Simulation summary

With r2SCAN+rVV10, we obtain for rock salt GaN with Zn on 16.7% of the cation sites and Hf on 16.7% of the cation sites (stress-free, one quasi-random Ga32Zn8Hf8N48 cell) a mean net Bader charge of Ga of 1.72 e, a mean net Bader charge of Hf of 2.44 e, a mean net Bader charge of Zn of 1.18 e and a mean net Bader charge of N of -1.75 e.

With r2SCAN+rVV10, we obtain for cubic zinc-blende GaN with 25% of the cations substituted by Sr and 25% by Sn (zero external stress, random alloy modelled by one Ga24Sr12Sn12N48 SQS) a mean net Bader charge of Ga of 1.59 e, a mean net Bader charge of Sn of 1.93 e, a mean net Bader charge of Sr of 1.45 e and a mean net Bader charge of N of -1.64 e.